Calculated properties

Q: What does DFT (LDA) give for a neutral nickel antisite on the aluminum site in rhombohedral PdNi3Ga3Al (R3, No. 146) (32-atom simulation cell, with respect to the elemental phases) (remark: doubtful: it includes the strain energy of another functional's geometry)?
A: The defect formation energy is 2.2 eV.